Computed values

Task: estimate the r²SCAN+rVV10 result for the reaction [C5H13O2Si]* + MoCl5 → Cl* + [C5H13O2Si]MoCl4* at a full inhibitor layer of trimethoxy(propyl)silane (bound by Si(nPr)(OMe)3 + H* → SiC5H13O2* + CH4O; 2.5 per nm²) on amorphous HfO2 with 6.7×10¹⁴ OH/cm² (simulation cell cross-section 1.19 nm²) (remark: not checked against measurements; its electronic state is in doubt; one patch of a glass that a learned potential made).
Answer: ΔE_rxn (separated reactants → adsorbed products) 0.33 eV

Q: What does r²SCAN+rVV10 give for the reaction O-H* + MoCl5 → O-MoCl4* + HCl at a full inhibitor layer of (dimethylamino)dimethyl(3,3,3-trifluoropropyl)silane (bound by SiMe2(C2H4CF3)(NMe2) + H* → SiC5H10F3* + C2H7N; 2.1 per nm²) on amorphous SiO2 with 4.1×10¹⁴ OH/cm² (simulation cell cross-section 1.45 nm²) (remark: not checked against measurements; one patch of a glass that a learned potential made; the slab has a lower form)?
A: The ΔE_rxn (separated reactants → adsorbed products) is 0.48 eV and the reaction energy including product desorption, relative to the separated reactants is 0.35 eV.

Q: What does optB88-vdW//r²SCAN+rVV10 give for the reaction Ru(tmm)(CO)3 → C7H5O3Ru* + H* (by C-H scission; Ru(tmm)(CO)3 = tricarbonyl(trimethylenemethane)ruthenium) at a full inhibitor layer of 1-hexene (bound by BuCHCH2 → C6H11* + ½ H2; 4.4 per nm²), less one molecule per cell, on clean ruthenium (0001) surface (simulation cell cross-section 1.57 nm²) (remark: not checked against measurements)?
A: The ΔE_rxn (separated reactants → adsorbed products) is -0.67 eV.

Task: estimate the optB88-vdW//r²SCAN+rVV10 result for the reaction [C4H10N]* + MoO2Cl2 → Cl* + [C4H10N]MoO2Cl* at a full inhibitor layer of butylamine (bound by BuNH2 → C4H10N* + ½ H2; 5.6 per nm²), less one molecule per cell, on bare TiN(100) (1.78 nm² cell) (remark: not checked against measurements; in the adsorbed product the ligand only bridges to the surface).
Answer: ΔE_rxn (separated reactants → adsorbed products) -4.34 eV